DFT results

With BEEF-vdW, we obtain for the As_Se defect (6-fold site) in rhombohedral AgScSe2 (No. 160) (1 out of 14) (remark: doubtful: it includes the strain energy of another functional's geometry) a substitution energy E_sub of 1.66 eV.
With HSE06 hybrid DFT, we obtain for Na substituting for Mo (site 1 of 2) in MoN (P31c) (1 in 16) a substitution energy E_sub of 1.66 eV.
Calculations on the Ga_In defect in tetragonal AlInMgTe4 (No. 82) (1 out of 5) with HSE06 hybrid DFT (remark: doubtful: it includes the strain energy of another functional's geometry) yield a substitution energy E_sub of 0.08 eV.
Calculations on the Zr_Ag defect in 3C-Ag (1 out of 27) with r2SCAN meta-GGA (remark: doubtful) yield a substitution energy E_sub of 0.62 eV.
With DFT (PBEsol), we obtain for the As_Si defect in tetragonal AlPdCaSi2 (No. 119) (1 out of 18) a substitution energy E_sub of 0.17 eV.
With vdW-DF3-opt1, we obtain for Mg substituting for Zn (site 1 of 2) in Cd2Zn3O5 (R-3m) (1 in 12) (remark: doubtful: it includes the strain energy of another functional's geometry) a substitution energy E_sub of -2.99 eV.
Calculations on the W_Nb defect in rhombohedral Mo4Nb3 (No. 148) (1 out of 12) with r2SCAN+SOC (remark: doubtful: it includes the strain energy of another functional's geometry) yield a substitution energy E_sub of 0.13 eV.
With rev-vdW-DF2, we obtain for the P_Se defect (3-fold site) in orthorhombic Sb2Se3 (1 out of 24) a substitution energy E_sub of 1.37 eV.